Computed values

compound; symmetry; case; functional; energy relative to the unstrained cell [meV/atom]; mean in-plane stress, positive in tension [GPa]
KCoNiIn₉; P-6m2; ε_biax = -2.4% in the (10-10) plane; PET-MAD-S 1.6 (machine-learned potential); 8.526; -2.516